[r2SCAN+rVV10] zinc carbide (ZnC) (space group P63/mmc): worst-axis resistivity scaling figure of merit ρ0 × λ = 387 ×10⁻¹⁶ Ω m²
[r2SCAN] intermetallic Pd8Cu2In (space group C2/m): worst-axis resistivity scaling figure of merit ρ0 × λ = 16.8 ×10⁻¹⁶ Ω m²
[r2SCAN] Hf4NiGa (space group I422): worst-axis resistivity scaling figure of merit ρ0 × λ = 23.6 ×10⁻¹⁶ Ω m²
[r2SCAN] La3GeC (space group Pmc21): worst-axis resistivity scaling figure of merit ρ0 × λ = 33.3 ×10⁻¹⁶ Ω m²
[r2SCAN] intermetallic V2CrZn (space group P4/mmm): worst-axis resistivity scaling figure of merit ρ0 × λ = 54.7 ×10⁻¹⁶ Ω m²
[r2SCAN] MgHfZn6 (space group Amm2): worst-axis resistivity scaling figure of merit ρ0 × λ = 19.8 ×10⁻¹⁶ Ω m²
[r2SCAN] vanadium iridium nitride (V2IrN) (space group R3m): worst-axis resistivity scaling figure of merit ρ0 × λ = 16.2 ×10⁻¹⁶ Ω m²
[r2SCAN] Fe5RuIr6 (space group Immm): worst-axis resistivity scaling figure of merit ρ0 × λ = 17.1 ×10⁻¹⁶ Ω m², current spin polarization = 13 %
[r2SCAN] intermetallic V2W3Cr2 (space group R-3m): worst-axis resistivity scaling figure of merit ρ0 × λ = 13.7 ×10⁻¹⁶ Ω m², current spin polarization = 25 %
[r2SCAN] intermetallic Ir3Zn2Ga (space group Cmmm): worst-axis resistivity scaling figure of merit ρ0 × λ = 10.1 ×10⁻¹⁶ Ω m²
[r2SCAN] UNiAs2 (space group P4/nmm): worst-axis resistivity scaling figure of merit ρ0 × λ = 58.0 ×10⁻¹⁶ Ω m²
[r2SCAN] CaTiPt2 (space group P4/mmm): worst-axis resistivity scaling figure of merit ρ0 × λ = 16.7 ×10⁻¹⁶ Ω m²
[r2SCAN] Hf2GeAs (space group R-3m): worst-axis resistivity scaling figure of merit ρ0 × λ = 13.8 ×10⁻¹⁶ Ω m²
[r2SCAN] intermetallic Nb2WGa2 (space group P4/mbm): worst-axis resistivity scaling figure of merit ρ0 × λ = 31.9 ×10⁻¹⁶ Ω m²
[r2SCAN] intermetallic Sc5Rh6Al (space group Immm): worst-axis resistivity scaling figure of merit ρ0 × λ = 27.5 ×10⁻¹⁶ Ω m²
[r2SCAN] intermetallic Sc4Rh2PtIn (space group R-3m): worst-axis resistivity scaling figure of merit ρ0 × λ = 12.7 ×10⁻¹⁶ Ω m²
[r2SCAN] intermetallic La3PdPt2In3 (space group P-62m): worst-axis resistivity scaling figure of merit ρ0 × λ = 25.2 ×10⁻¹⁶ Ω m²
[r2SCAN+rVV10] rubidium potassium oxide (Rb6KO4) (space group P63mc): worst-axis resistivity scaling figure of merit ρ0 × λ = 181 ×10⁻¹⁶ Ω m², current spin polarization = -100 %
[r2SCAN] Y2ScSi2 (space group Immm): worst-axis resistivity scaling figure of merit ρ0 × λ = 81.1 ×10⁻¹⁶ Ω m²
[r2SCAN] intermetallic CaLa2Mg (space group P4/mmm): worst-axis resistivity scaling figure of merit ρ0 × λ = 36.6 ×10⁻¹⁶ Ω m²
[r2SCAN] Lu3Mn3Ga2Si (space group P-62m): worst-axis resistivity scaling figure of merit ρ0 × λ = 133 ×10⁻¹⁶ Ω m²
[r2SCAN] Pr3Ru2Ge2 (space group Pbcm): worst-axis resistivity scaling figure of merit ρ0 × λ = 84.5 ×10⁻¹⁶ Ω m²
[r2SCAN] intermetallic La3AgAu3 (space group Imm2): worst-axis resistivity scaling figure of merit ρ0 × λ = 33.6 ×10⁻¹⁶ Ω m²
[r2SCAN] Co5Pd (space group C2/m): worst-axis resistivity scaling figure of merit ρ0 × λ = 8.84 ×10⁻¹⁶ Ω m², current spin polarization = 58 %